DFT results

BaCuSe₂O₆ in Pmn2₁, #31
functional: r²SCAN shifted to the HSE06 gap
onset of direct absorption at 1 per μm: 3.88 eV
calculated onset above band gap: 0.46 eV
onset of direct absorption at 10 per μm: 4.60 eV
direct absorption at 589 nm: 0.00 per μm
efficiency of an ideal solar cell 0.5 μm thick by direct absorption: 0.1 %

ZnAg₂KF₅ in Immm, #71
functional: r²SCAN shifted to the HSE06 gap
onset of direct absorption at 1 per μm: 4.42 eV
calculated onset above band gap: 1.02 eV
onset of direct absorption at 10 per μm: 6.26 eV
direct absorption at 589 nm: 0.00 per μm
efficiency of an ideal solar cell 0.5 μm thick by direct absorption: 0.0 %

LiNa₂CsCl₄ in Cmcm, #63
functional: r²SCAN+rVV10 shifted to the HSE06 gap
onset of direct absorption at 1 per μm: 6.62 eV
calculated onset above band gap: 0.09 eV
onset of direct absorption at 10 per μm: 7.34 eV
direct absorption at 589 nm: 0.00 per μm
efficiency of an ideal solar cell 0.5 μm thick by direct absorption: 0.0 %

Pb₂TlNaCl₆ in R3, #146
functional: r²SCAN shifted to the HSE06 gap + spin-orbit coupling
onset of direct absorption at 1 per μm: 3.20 eV
calculated onset above band gap: 0.03 eV
onset of direct absorption at 10 per μm: 3.77 eV
direct absorption at 589 nm: 0.00 per μm
efficiency of an ideal solar cell 0.5 μm thick by direct absorption: 2.6 %

WCrInO₆ in P-31c, #163
functional: r²SCAN+U shifted to the HSE06 gap
onset of direct absorption at 1 per μm: 3.29 eV
calculated onset above band gap: 0.14 eV
onset of direct absorption at 10 per μm: 4.05 eV
direct absorption at 589 nm: 0.00 per μm
efficiency of an ideal solar cell 0.5 μm thick by direct absorption: 2.2 %

CaTiO₃ (calcium titanate) in P4mm, #99
functional: r²SCAN shifted to the HSE06 gap
onset of direct absorption at 1 per μm: 4.48 eV
calculated onset above band gap: 0.72 eV
onset of direct absorption at 10 per μm: 4.52 eV
direct absorption at 589 nm: 0.00 per μm
efficiency of an ideal solar cell 0.5 μm thick by direct absorption: 0.0 %

C₈H₁₂Cl₂O₄ in P2₁/c, #14
functional: r²SCAN+rVV10 shifted to the HSE06 gap
onset of direct absorption at 1 per μm: 7.04 eV
calculated onset above band gap: 0.04 eV
onset of direct absorption at 10 per μm: 7.49 eV
direct absorption at 589 nm: 0.00 per μm
efficiency of an ideal solar cell 0.5 μm thick by direct absorption: 0.0 %

Si₂SeS₃ in Cm, #8
functional: r²SCAN+rVV10 shifted to the HSE06 gap
onset of direct absorption at 1 per μm: 4.18 eV
calculated onset above band gap: 0.69 eV
onset of direct absorption at 10 per μm: 4.88 eV
direct absorption at 589 nm: 0.00 per μm
efficiency of an ideal solar cell 0.5 μm thick by direct absorption: 0.0 %

BaSeHF in Amm2, #38
functional: r²SCAN shifted to the HSE06 gap
onset of direct absorption at 1 per μm: 3.82 eV
calculated onset above band gap: 0.04 eV
onset of direct absorption at 10 per μm: 5.02 eV
direct absorption at 589 nm: 0.00 per μm
efficiency of an ideal solar cell 0.5 μm thick by direct absorption: 0.2 %

RbNa₂Fe₃P₄O₁₄Cl in C2/c, #15
functional: r²SCAN+U shifted to the HSE06 gap
onset of direct absorption at 1 per μm: 5.51 eV
calculated onset above band gap: 1.30 eV
onset of direct absorption at 10 per μm: 6.05 eV
direct absorption at 589 nm: 0.00 per μm
efficiency of an ideal solar cell 0.5 μm thick by direct absorption: 0.0 %

CH₆N₆O₅ in P-1, #2
functional: r²SCAN+rVV10 shifted to the HSE06 gap
onset of direct absorption at 1 per μm: 4.81 eV
calculated onset above band gap: 0.02 eV
onset of direct absorption at 10 per μm: 5.10 eV
direct absorption at 589 nm: 0.00 per μm
efficiency of an ideal solar cell 0.5 μm thick by direct absorption: 0.0 %

Pa₂CaBaO₇ in I-4m2, #119
functional: r²SCAN shifted to the HSE06 gap
onset of direct absorption at 1 per μm: 5.48 eV
calculated onset above band gap: 0.43 eV
onset of direct absorption at 10 per μm: 5.81 eV
direct absorption at 589 nm: 0.00 per μm
efficiency of an ideal solar cell 0.5 μm thick by direct absorption: 0.0 %

BiLa₂K₃S₆ in C2/m, #12
functional: r²SCAN+rVV10 shifted to the HSE06 gap
onset of direct absorption at 1 per μm: 3.79 eV
calculated onset above band gap: 0.18 eV
onset of direct absorption at 10 per μm: 3.96 eV
direct absorption at 589 nm: 0.00 per μm
efficiency of an ideal solar cell 0.5 μm thick by direct absorption: 0.3 %

ScCuCsCl₅ in C2/c, #15
functional: r²SCAN+rVV10 shifted to the HSE06 gap
onset of direct absorption at 1 per μm: 3.23 eV
calculated onset above band gap: 0.08 eV
onset of direct absorption at 10 per μm: 3.43 eV
direct absorption at 589 nm: 0.00 per μm
efficiency of an ideal solar cell 0.5 μm thick by direct absorption: 2.7 %

SnRb₄SiSe₆ in P1, #1
functional: r²SCAN+rVV10 shifted to the HSE06 gap
onset of direct absorption at 1 per μm: 2.96 eV
calculated onset above band gap: 0.17 eV
onset of direct absorption at 10 per μm: 3.72 eV
direct absorption at 589 nm: 0.00 per μm
efficiency of an ideal solar cell 0.5 μm thick by direct absorption: 5.0 %

monoclinic chlorate of potash in P2₁/m, #11
functional: r²SCAN shifted to the HSE06 gap
onset of direct absorption at 1 per μm: 7.19 eV
calculated onset above band gap: 0.01 eV
onset of direct absorption at 10 per μm: 7.38 eV
direct absorption at 589 nm: 0.00 per μm
efficiency of an ideal solar cell 0.5 μm thick by direct absorption: 0.0 %

BeCaNaCl₅ in C2/c, #15
functional: r²SCAN+rVV10 shifted to the HSE06 gap
onset of direct absorption at 1 per μm: 7.00 eV
calculated onset above band gap: 0.19 eV
onset of direct absorption at 10 per μm: 7.45 eV
direct absorption at 589 nm: 0.00 per μm
efficiency of an ideal solar cell 0.5 μm thick by direct absorption: 0.0 %

PuCdTlCl₆ in P-31c, #163
functional: r²SCAN+rVV10 shifted to the HSE06 gap
onset of direct absorption at 1 per μm: 3.98 eV
calculated onset above band gap: 0.37 eV
onset of direct absorption at 10 per μm: 5.67 eV
direct absorption at 589 nm: 0.00 per μm
efficiency of an ideal solar cell 0.5 μm thick by direct absorption: 0.1 %

KCdCl3 in Pnma
functional: r²SCAN+rVV10 shifted to the HSE06 gap
onset of direct absorption at 1 per μm: 5.26 eV
calculated onset above band gap: 0.19 eV
onset of direct absorption at 10 per μm: 5.92 eV
direct absorption at 589 nm: 0.00 per μm
efficiency of an ideal solar cell 0.5 μm thick by direct absorption: 0.0 %

Cd₂MgPbF₈ in P2/m, #10
functional: r²SCAN shifted to the HSE06 gap
onset of direct absorption at 1 per μm: 5.33 eV
calculated onset above band gap: 0.42 eV
onset of direct absorption at 10 per μm: 5.49 eV
direct absorption at 589 nm: 0.00 per μm
efficiency of an ideal solar cell 0.5 μm thick by direct absorption: 0.0 %

C₆H₈O₄ in P1, #1
functional: r²SCAN+rVV10 shifted to the HSE06 gap
onset of direct absorption at 1 per μm: 4.94 eV
calculated onset above band gap: 0.22 eV
onset of direct absorption at 10 per μm: 5.41 eV
direct absorption at 589 nm: 0.00 per μm
efficiency of an ideal solar cell 0.5 μm thick by direct absorption: 0.0 %

LiCaPuCl6 in P-31c
functional: r²SCAN+rVV10 shifted to the HSE06 gap
onset of direct absorption at 1 per μm: 5.85 eV
calculated onset above band gap: 2.21 eV
onset of direct absorption at 10 per μm: 6.13 eV
direct absorption at 589 nm: 0.00 per μm
efficiency of an ideal solar cell 0.5 μm thick by direct absorption: 0.1 %

BeZn₃S₄ in R3m, #160
functional: r²SCAN shifted to the HSE06 gap
onset of direct absorption at 1 per μm: 3.88 eV
calculated onset above band gap: 0.05 eV
onset of direct absorption at 10 per μm: 4.99 eV
direct absorption at 589 nm: 0.00 per μm
efficiency of an ideal solar cell 0.5 μm thick by direct absorption: 0.1 %

Al₁₇O₂₁N₃ in P1, #1
functional: r²SCAN shifted to the HSE06 gap
onset of direct absorption at 1 per μm: 6.08 eV
calculated onset above band gap: 0.21 eV
onset of direct absorption at 10 per μm: 7.86 eV
direct absorption at 589 nm: 0.00 per μm
efficiency of an ideal solar cell 0.5 μm thick by direct absorption: 0.0 %